{"compound": "CaV3O8", "space_group": "C2/m, monoclinic", "method": "HSE", "remark": "the magnetic order is undecided", "net moment [μB per atom]": 0.08}
{"compound": "Bi2O2(SO4)", "space_group": "C2/c, monoclinic", "method": "HSE", "theoretical band gap [eV]": 4.04}
{"compound": "AgMgF3", "space_group": "Imma, orthorhombic", "method": "r²SCAN", "energy of formation [eV per atom]": -2.78}
{"compound": "Bi2SnSe4", "space_group": "R-3m, rhombohedral", "method": "r2SCANh", "net moment [μB per atom]": 0.00}
{"compound": "CaFeF5", "space_group": "P2_1/c, monoclinic", "method": "r2SCAN+U", "theoretical band gap [eV]": 3.75}
{"compound": "Zr3Zn", "space_group": "Pm-3m, cubic", "method": "r²SCAN", "energy of formation [eV per atom]": -0.13}
{"compound": "RbNa(OH)2", "space_group": "I4/mcm, tetragonal", "method": "HSE", "theoretical least direct gap [eV]": 5.53}
{"compound": "SiAs4Se8", "space_group": "P-4", "method": "r2SCAN+rVV10", "bulk modulus [GPa]": 17}